Calculated properties

HSE06 gives a substitutional sulfur impurity at the arsenic site (next to 3 Ga and 1 In) in InGa2PAs2 [Cm] (on 1 of 12 sublattice sites) (remark: doubtful) a substitution energy of 0.71 eV. AM05 predicts that YSc2Rh3 [P4/mmm] has a density of states within about 0.4 eV of the Fermi level of 0.464 states/eV per atom.